Compound, Symmetry, System, Functional, Remark, Result
charge-compensated Y/Sc co-doped polar orthorhombic Hf0.5Zr0.5O2 (Pca2_1) with Y on 6.25% and Sc on 6.25% of cation sites and vacancies on 3.12% of O sites, -, "fully relaxed Hf14Zr14Y2Sc2O62 supercell, one special quasi-random structure", DFT (PBEsol), not checked against measurements; the polar phase is strongly distorted, "isotropic aggregate bulk modulus, (KV + KR)/2 184 GPa; GH 73 GPa"
α-quartz O2Si, -, "complex of a Hf dopant on a Si site and a C dopant on a Si site (Hf_{Si}–C_{Si}), defect charge of 0", r2SCAN meta-GGA, such values missed their lab check, "initial-state O 1s core-level shift ΔEB with respect to the perfect crystal for the atom at 0.7 Å from the defect centre 0.12 eV; initial-state O 1s core-level shift ΔEB with respect to the perfect crystal for the atom at 2.0 Å from the defect centre 0.44 eV; initial-state O 1s core-level shift ΔEB with respect to the perfect crystal for the atom at 2.5 Å from the defect centre 0.44 eV; initial-state O 1s BE shift vs. pristine bulk (one atom at 2.6 Å from the defect center, lower-valued of 2 distinct environments there) -0.28 eV; initial-state O 1s core-level binding energy shift relative to the pristine crystal for an atom 2.6 Å from the defect center (higher value of 2 inequivalent site types at that distance) 0.44 eV; initial-state O 1s core-level shift ΔEB with respect to the perfect crystal for the atom at 2.9 Å from the defect centre -0.33 eV"
tetragonal B2La3N3Ni2, "I4/mmm, No. 139", r2SCAN lattice parameters and atomic positions, r2SCAN + spin-orbit coupling + Boltzmann transport with a constant mean free path, the same calculation in r2SCAN missed its lab check; so anisotropic that a polycrystal's value can lie far from the mean, nH(295 K) from the magnitude of the mean Hall coefficient 1.90 ×10²² cm⁻³; Hall mobility per nm of mean free path at 295 K 2.21 cm²/(V s)
cyclo[C(CH2CH3)(SiCl3)CHCHCHCH] adsorbed on Si-terminated NiSi2(111), -, -, optB88-vdW//rev-vdW-DF2, the same calculation in rev-vdW-DF2 missed its lab check, "ΔE_ads (negative for stable adsorption) -1.06 eV; formation energy with CH4(g), SiH4(g), HCl(g) and H2(g) as reference species 3.45 eV"